When the lithium silver oxide Li5AgO4 (No. 12) is calculated with DFT-r2SCAN (remark: doubtful), the hole effective mass (harmonic mean over directions) is 4.382 m₀.
We ran AM05 on BiCsI6InRb (No. 146) and found that its hole effective mass (harmonic mean over directions) is 0.087 m₀.